Relaxed structures from a DFT study of Zr(NMe2)4 adsorbed on bare Al(111)

They can include metastable forms and reference structures, such as a clean host or a free molecule. Learned potentials proposed many of the starting structures, and made any amorphous part.

A slab (Al64C8H24N4Zr), relaxed in r2SCAN+rVV10 with the first 32 atoms held:
101
Lattice="11.281 0 0 -5.6405 9.7697 0 0 0 31" pbc="T T F"
Al 0 1.628 5
Al 2.82 1.628 5
Al 5.641 1.628 5
Al 8.461 1.628 5
Al -1.41 4.071 5
Al 1.41 4.071 5
Al 4.23 4.071 5
Al 7.051 4.071 5
Al -2.82 6.513 5
Al 0 6.513 5
Al 2.82 6.513 5
Al 5.641 6.513 5
Al -4.23 8.956 5
Al -1.41 8.956 5
Al 1.41 8.956 5
Al 4.23 8.956 5
Al 1.41 0.814 7.303
Al 4.23 0.814 7.303
Al 7.051 0.814 7.303
Al 9.871 0.814 7.303
Al 0 3.257 7.303
Al 2.82 3.257 7.303
Al 5.641 3.257 7.303
Al 8.461 3.257 7.303
Al -1.41 5.699 7.303
Al 1.41 5.699 7.303
Al 4.23 5.699 7.303
Al 7.051 5.699 7.303
Al -2.82 8.141 7.303
Al 0 8.141 7.303
Al 2.82 8.141 7.303
Al 5.641 8.141 7.303
Al 8.465 0.005 9.599
Al 11.268 0.007 9.593
Al 1.4 2.444 9.598
Al 7.043 2.447 9.599
Al -1.402 2.48 9.621
Al 4.208 2.453 9.603
Al -0.036 4.891 9.644
Al 2.802 4.893 9.596
Al 5.629 4.896 9.593
Al 1.397 7.312 9.614
Al 4.225 7.335 9.602
Al 7.041 7.325 9.607
Al -0.03 9.749 9.61
Al -2.814 9.757 9.612
Al -2.789 4.892 9.659
Al -1.422 7.36 9.709
Al -0.012 1.646 11.893
Al 2.82 1.614 11.89
Al 5.615 1.619 11.884
Al 8.465 1.644 11.887
Al 1.396 4.072 11.884
Al 4.208 4.076 11.923
Al 7.037 4.069 11.893
Al 2.832 6.508 11.892
Al 5.611 6.515 11.896
Al -4.244 8.957 11.872
Al 1.416 8.959 11.882
Al 4.236 8.955 11.924
Al -2.85 6.508 11.977
Al 0.003 6.514 11.98
Al -1.405 4.093 12.51
Al -1.425 8.913 12.49
N -1.423 4.135 14.484
N -1.391 8.876 14.461
H 1.753 5.767 14.616
H 6.718 7.248 14.594
H 0.67 3.829 14.686
H 7.747 4.005 14.703
H 0.72 9.017 14.671
H -3.483 9.182 14.665
H 5.503 0.8 14.778
H 8.596 2.451 14.82
Zr -1.395 6.503 14.763
H 3.137 0.861 14.92
H -0.308 2.381 14.948
C -0.187 9.501 15.038
C -0.268 3.469 15.109
C 8.653 3.521 15.071
C -2.545 9.544 15.085
C 1.664 6.176 15.624
C 6.812 6.851 15.606
H 6.162 5.965 15.674
H 2.316 7.062 15.677
N -3.095 6.516 15.911
N 0.291 6.518 15.931
H -0.203 9.427 16.13
H 8.673 3.604 16.163
H -0.252 3.657 16.19
H -2.559 9.36 16.166
H 2.06 5.432 16.332
H 6.419 7.605 16.306
C -2.99 6.001 17.264
C 0.198 7.059 17.274
H 7.566 5.192 17.431
H 0.924 7.871 17.419
H -1.997 5.588 17.465
H -0.794 7.475 17.475
H 0.405 6.294 18.038
H -3.19 6.781 18.015

A slab (Al64C8H24N4Zr), relaxed in r2SCAN+rVV10 with the first 32 atoms held:
101
Lattice="11.281 0 0 -5.6405 9.7697 0 0 0 31" pbc="T T F"
Al 0 1.628 5
Al 2.82 1.628 5
Al 5.641 1.628 5
Al 8.461 1.628 5
Al -1.41 4.071 5
Al 1.41 4.071 5
Al 4.23 4.071 5
Al 7.051 4.071 5
Al -2.82 6.513 5
Al 0 6.513 5
Al 2.82 6.513 5
Al 5.641 6.513 5
Al -4.23 8.956 5
Al -1.41 8.956 5
Al 1.41 8.956 5
Al 4.23 8.956 5
Al 1.41 0.814 7.303
Al 4.23 0.814 7.303
Al 7.051 0.814 7.303
Al 9.871 0.814 7.303
Al 0 3.257 7.303
Al 2.82 3.257 7.303
Al 5.641 3.257 7.303
Al 8.461 3.257 7.303
Al -1.41 5.699 7.303
Al 1.41 5.699 7.303
Al 4.23 5.699 7.303
Al 7.051 5.699 7.303
Al -2.82 8.141 7.303
Al 0 8.141 7.303
Al 2.82 8.141 7.303
Al 5.641 8.141 7.303
Al 5.628 0.006 9.62
Al 8.45 0.009 9.604
Al 4.231 2.441 9.618
Al 7.046 2.443 9.627
Al 9.851 2.442 9.592
Al 1.396 2.451 9.603
Al -0.018 4.897 9.592
Al 2.814 4.892 9.596
Al 5.646 4.905 9.641
Al 8.443 4.908 9.621
Al -1.44 7.325 9.63
Al 1.392 7.348 9.596
Al 4.236 7.333 9.612
Al -5.628 9.758 9.613
Al -2.853 9.752 9.627
Al -4.233 7.357 9.73
Al -0.009 1.629 11.885
Al 2.798 1.629 11.898
Al 8.45 1.621 11.929
Al -1.418 4.064 11.876
Al 1.395 4.081 11.916
Al 4.217 4.066 11.93
Al 7.042 4.052 11.949
Al -0.006 6.513 11.888
Al 2.801 6.524 11.876
Al -1.449 8.947 11.928
Al 4.231 8.95 11.883
Al 1.399 8.955 11.938
Al 5.633 1.614 11.967
Al -2.847 6.504 12.079
Al 5.641 6.512 12.056
Al -4.253 8.949 12.558
H -0.524 6.452 14.607
N -4.285 9.076 14.563
H -0.149 0.808 14.742
H 3.314 5.413 14.679
H -2.243 9.633 14.716
H -1.294 4.194 14.75
H 4.89 8.925 14.816
H 2.261 1.197 14.906
H 3.658 7.135 14.855
C 2.428 0.136 15.138
H 8.29 3.845 15.058
C 5.722 9.571 15.116
H 5.215 3.75 15.235
N -2.463 5.88 15.224
Zr 7.02 6.907 15.219
N 5.264 5.869 15.338
C 3.853 6.153 15.292
H -1.479 7.748 15.319
C -2.157 4.474 15.375
C -1.266 6.676 15.391
C 5.528 4.563 15.907
H 6.6 4.427 16.101
H 2.458 0.02 16.227
H -5.511 9.606 16.209
H 3.407 6.125 16.299
H -1.898 4.227 16.416
H -0.784 6.489 16.363
H 5.016 4.437 16.872
N -4.291 7.454 17.231
H 4.891 7.431 17.399
H -2.211 7.648 17.518
C 5.778 7.577 18.014
C -3.143 7.69 18.078
H 5.701 8.571 18.484
H -3.194 8.68 18.561
H 5.751 6.84 18.832
H -3.08 6.948 18.889

A slab (Al64C8H24N4Zr), relaxed in rev-vdW-DF2 with the first 32 atoms held:
101
Lattice="11.4311 0 0 -5.7155 9.8996 0 0 0 31.4123" pbc="T T F"
Al 0 1.65 5.066
Al 2.857 1.65 5.066
Al 5.716 1.65 5.066
Al 8.573 1.65 5.066
Al -1.429 4.125 5.066
Al 1.429 4.125 5.066
Al 4.286 4.125 5.066
Al 7.145 4.125 5.066
Al -2.857 6.6 5.066
Al 0 6.6 5.066
Al 2.857 6.6 5.066
Al 5.716 6.6 5.066
Al -4.286 9.075 5.066
Al -1.429 9.075 5.066
Al 1.429 9.075 5.066
Al 4.286 9.075 5.066
Al 1.429 0.825 7.4
Al 4.286 0.825 7.4
Al 7.145 0.825 7.4
Al 10.002 0.825 7.4
Al 0 3.3 7.4
Al 2.858 3.3 7.4
Al 5.716 3.3 7.4
Al 8.573 3.3 7.4
Al -1.429 5.775 7.4
Al 1.429 5.775 7.4
Al 4.286 5.775 7.4
Al 7.145 5.775 7.4
Al -2.857 8.249 7.4
Al 0 8.249 7.4
Al 2.858 8.249 7.4
Al 5.716 8.249 7.4
Al -1.404 2.51 9.75
Al 1.433 2.466 9.726
Al 4.276 2.475 9.736
Al 7.154 2.467 9.733
Al 2.852 4.947 9.719
Al 5.719 4.947 9.716
Al -4.276 7.412 9.729
Al 1.43 7.396 9.745
Al 4.297 7.423 9.725
Al -5.713 9.898 9.718
Al -2.836 9.876 9.727
Al -0.019 9.868 9.735
Al 2.884 9.895 9.726
Al -2.807 4.951 9.792
Al -0.025 4.952 9.774
Al -1.425 7.451 9.868
Al 1.436 4.103 12.043
Al 2.896 6.572 12.05
Al 5.719 6.576 12.038
Al -4.256 9.057 12.023
Al 1.47 9.061 12.038
Al 2.892 1.598 12.053
Al 5.716 1.609 12.055
Al 8.614 1.649 12.055
Al 0.021 1.651 12.058
Al 4.29 4.106 12.088
Al 7.164 4.096 12.059
Al 4.33 9.053 12.091
Al -2.862 6.557 12.16
Al 0.029 6.571 12.17
Al -1.391 4.123 12.698
Al -1.404 8.984 12.671
N -1.348 8.939 14.646
N -1.407 4.162 14.682
H 1.711 5.895 14.73
H 6.859 7.362 14.66
H 0.777 9.033 14.814
H -3.442 9.304 14.839
H 0.697 3.852 14.86
H 7.902 4.025 14.877
Zr -1.39 6.544 14.936
H 5.666 0.713 14.962
H 8.762 2.462 15.003
H 3.3 0.834 15.115
H -0.288 2.394 15.127
C -0.119 9.533 15.211
C -0.244 3.489 15.295
C 8.813 3.54 15.258
C -2.489 9.638 15.272
H 6.248 6.079 15.733
C 6.924 6.958 15.68
C 1.652 6.25 15.77
H 2.303 7.146 15.849
N -3.143 6.594 16.013
N 0.283 6.56 16.144
H -0.112 9.444 16.312
H 8.82 3.62 16.36
H -0.217 3.673 16.385
H 2.085 5.466 16.425
H 6.527 7.722 16.38
H -2.516 9.448 16.361
C -3.073 6.086 17.376
H 7.621 5.274 17.534
C 0.228 7.032 17.518
H -2.079 5.668 17.606
H 0.956 7.851 17.683
H -0.767 7.426 17.776
H -3.29 6.878 18.122
H 0.475 6.226 18.24

A slab (Al64C8H24N4Zr), relaxed in vdW-DF2 with the first 32 atoms held:
101
Lattice="11.5698 0 0 -5.7849 10.0198 0 0 0 31.7936" pbc="T T F"
Al 0 1.67 5.128
Al 2.892 1.67 5.128
Al 5.785 1.67 5.128
Al 8.678 1.67 5.128
Al -1.446 4.175 5.128
Al 1.446 4.175 5.128
Al 4.338 4.175 5.128
Al 7.231 4.175 5.128
Al -2.892 6.68 5.128
Al 0 6.68 5.128
Al 2.892 6.68 5.128
Al 5.785 6.68 5.128
Al -4.338 9.185 5.128
Al -1.446 9.185 5.128
Al 1.446 9.185 5.128
Al 4.338 9.185 5.128
Al 1.446 0.835 7.49
Al 4.338 0.835 7.49
Al 7.231 0.835 7.49
Al 10.124 0.835 7.49
Al 0 3.34 7.49
Al 2.892 3.34 7.49
Al 5.785 3.34 7.49
Al 8.678 3.34 7.49
Al -1.446 5.845 7.49
Al 1.446 5.845 7.49
Al 4.338 5.845 7.49
Al 7.231 5.845 7.49
Al -2.892 8.349 7.49
Al 0 8.349 7.49
Al 2.892 8.349 7.49
Al 5.785 8.349 7.49
Al 1.448 2.49 9.845
Al 2.88 5.009 9.834
Al 5.8 5.002 9.841
Al 4.356 7.502 9.832
Al -5.766 10.003 9.824
Al -2.866 9.977 9.838
Al 2.92 10.002 9.845
Al -1.414 2.53 9.851
Al 4.323 2.496 9.871
Al 7.253 2.493 9.874
Al -2.838 5.02 9.921
Al -0.021 5.028 9.863
Al -4.293 7.489 9.855
Al 1.421 7.492 9.889
Al -0.022 9.98 9.854
Al -1.44 7.506 10.136
Al 2.907 1.607 12.218
Al 5.769 1.598 12.247
Al 0.025 1.68 12.2
Al 8.762 1.673 12.221
Al 7.283 4.129 12.25
Al 1.387 4.192 12.183
Al 4.318 4.161 12.242
Al 5.82 6.641 12.181
Al 2.916 6.658 12.19
Al 4.412 9.144 12.221
Al -4.279 9.153 12.183
Al 1.478 9.188 12.234
Al -2.856 6.616 12.5
Al -0.023 6.689 12.495
Al -1.392 4.166 13.123
Al -1.494 9.121 13.127
N -1.395 4.184 15.109
H 1.744 6.04 15.097
H 6.951 7.293 15.088
N -1.468 9.103 15.112
H 0.724 3.921 15.279
H 8.052 3.977 15.323
H 0.657 9.296 15.303
H -3.584 9.391 15.291
Zr -1.441 6.645 15.359
H 5.556 0.808 15.457
H 8.949 2.452 15.471
H 3.155 0.836 15.569
H -0.211 2.447 15.565
C -0.192 3.535 15.723
C 8.968 3.526 15.708
C -2.661 9.768 15.73
C -0.251 9.755 15.696
C 1.693 6.395 16.127
C 6.992 6.924 16.113
H 6.353 6.028 16.17
H 2.32 7.297 16.2
N -3.194 6.613 16.507
N 0.304 6.681 16.52
H 8.975 3.627 16.799
H -0.16 3.725 16.803
H 2.141 5.627 16.777
H 6.552 7.689 16.771
H -2.69 9.582 16.811
H -0.247 9.656 16.788
C -3.163 6.141 17.904
C 0.259 7.137 17.92
H 7.706 5.307 18.051
H 0.952 7.976 18.081
H -2.169 5.785 18.183
H -0.739 7.483 18.197
H 0.548 6.334 18.616
H -3.448 6.94 18.605
